Computed values

| crystal | space group | case | functional | remark | result |
|---|---|---|---|---|---|
| CaAl2Si2-type BaMg$_{2}$As$_{2}$ | - | As interstitial | HSE06 | further charges may be stable | transition level above valence band (0/-1) 1.17 eV; transition level below conduction band (0/-1) 0.50 eV |
| α-dibismuth tritelluride | - | vacant Te site, Wyckoff position 6c at (0, 0, 0.21) | HSE06 | further charges may be stable | transition level above valence band (+2/0) 0.61 eV; transition level below conduction band (+2/0) 0.26 eV |
| Sr2NbN3 | C2/c | Li on Sr's site, site 8f at 0.24 0.2 0.86 | DD-RSH-CAM | - | transition level above valence band (+3/+2) 0.25 eV; transition level below conduction band (+3/+2) 3.63 eV; transition level above valence band (0/-1) 0.95 eV; transition level below conduction band (0/-1) 2.93 eV |
| orthorhombic Ba$_{2}$Si (dibarium silicide) | Pnma | vanadium on the Ba site, Wyckoff position 4c at (0.15, 0.25, 0.58) | r²SCAN with HSE06 band edges | - | transition level above valence band (+3/+2) 0.03 eV; transition level below conduction band (+3/+2) 0.27 eV; transition level above valence band (+2/+1) 0.08 eV; transition level below conduction band (+2/+1) 0.22 eV; transition level above valence band (+1/0) 0.22 eV; transition level below conduction band (+1/0) 0.08 eV |
| SbPS4 | P-1 | Sb vacancy, site 2i at 0.09 0.5 0.32 | HSE06 | - | transition level above valence band (+1/-1) 0.85 eV; transition level below conduction band (+1/-1) 1.90 eV; transition level above valence band (-1/-3) 1.94 eV; transition level below conduction band (-1/-3) 0.81 eV |
| β-Ge3N4 | P63/m | Si on N's site, site 6h at 0.33 0.3 0.25 | r²SCAN with HSE06 band edges | - | transition level above valence band (+2/+1) 1.26 eV; transition level below conduction band (+2/+1) 2.44 eV; transition level above valence band (+1/0) 2.89 eV; transition level below conduction band (+1/0) 0.81 eV; transition level above valence band (0/-1) 3.23 eV; transition level below conduction band (0/-1) 0.47 eV |
| trigonal Ba$_{3}$CdTa$_{2}$O$_{9}$ (barium cadmium tantalate) | P-3m1 | H interstitial defect | HSE06 | - | transition level above valence band (+1/-1) 4.02 eV; transition level below conduction band (+1/-1) 1.08 eV |
| chalcopyrite GaAlN$_{2}$ | - | Mn on the Ga site | r²SCAN with HSE06 band edges | - | transition level above valence band (+2/+1) 1.05 eV; transition level below conduction band (+2/+1) 3.18 eV; transition level below conduction band (+1/0) 2.66 eV; transition level below conduction band (0/-1) 1.86 eV |
| BaSrZn2O2Se2 | P3m1 | Li on Sr's site | r²SCAN with HSE06 band edges | further charges may be stable | transition level above valence band (0/-1) 0.77 eV; transition level below conduction band (0/-1) 2.37 eV |
| AsSF | P21/m | F on S's site | HSE06 | - | transition level above valence band (+1/0) 0.79 eV; transition level below conduction band (+1/0) 2.66 eV; transition level above valence band (0/-1) 2.23 eV; transition level below conduction band (0/-1) 1.22 eV |
| SiS2 | P21/c | B on Si's site | HSE06 | - | transition level above valence band (+1/0) 0.86 eV; transition level below conduction band (+1/0) 3.22 eV; transition level above valence band (0/-1) 1.07 eV; transition level below conduction band (0/-1) 3.01 eV |
| cubic MgZn$_{3}$S$_{4}$ | P-43m | antisite Zn on the S sublattice | DD-RSH-CAM | further charges may be stable | transition level above valence band (0/-1) 3.79 eV; transition level below conduction band (0/-1) 0.58 eV; transition level above valence band (-1/-2) 4.32 eV; transition level below conduction band (-1/-2) 0.04 eV |